Cu2PS4 [I-42m], As substituting for P, 1 in 8 by DFT-HSE06 (remark: doubtful: it relaxed to a cell whose proportions differ from the given one's by over 8%) => density of states within about 0.4 eV of the Fermi energy 0.509 states/eV per atom
MgIn2Bi [P4/mmm, No. 123] by DFT-HSE06 (remark: doubtful) => density of states within about 0.4 eV of the Fermi energy 0.391 states/eV per atom
Mn3B4 [C2/m, No. 12] by BEEF-vdW => density of states within about 0.4 eV of the Fermi energy 0.518 states/eV per atom, spin polarisation near the Fermi level 13.07 %, maximum spin magnetic moment on a single atom 2.086 μ_B; vs lab value: Mn3B4 (Immm): ordered moment = 0.44 μB (powder, for Mn, Mn at 4(g) site, neutron diffraction)
C14 Be2W [P63/mmc, No. 194], neutral V_W defect, 36-atom cell by SOGGA => density of states within about 0.4 eV of the Fermi energy 0.255 states/eV per atom